Si30C10O55H30 supercell representing OSG (SiCOH) with 1 terminal methyl per 3 Si, reaction Si-O + NH3 → Si-NH2 + H-O of one molecule with one Si-O bond, at one 1.61 Å bond picked as typical, with the attacked Si bonded to 4 O, and the leaving O to 2 Si at an angle of 132° to the bond by PBE0-D3(BJ) on r2SCAN+rVV10 geometries (remark: the glass is a bond-switching model) => theoretical band gap E_g at Γ of the pristine host (no molecule present) 8.00 eV, theoretical E_g(Γ) of the cell in the reactant complex 6.48 eV, theoretical zone-centre energy gap of the cell at the reaction's saddle point 7.11 eV, theoretical cell bandgap at the Γ point after the reaction 7.60 eV
NiSi2, A step (close-packed, with a square microfacet) on the (111) surface, fluorite structure, unreconstructed, terrace ending in a whole Si-Ni-Si layer, one layer high, from the vicinal (223) surface with terraces 15.4 Å wide, third lowest-energy edge termination in PBEsol at midway chemical potentials, whose least coordinated atom is Ni with 4 neighbours, with 1 fewer Si atom per period than the crystal and its terraces would have, for the Ni atom with 4 neighbours within 2.80 Å by PBEsol => outward relaxation perpendicular to the vicinal surface relative to the bulk-terminated position -0.20 Å, average change from bulk in the lengths of bonds to neighboring atoms -5.2 %, centre of the occupied d band (ε_d − E_F) -2.37 eV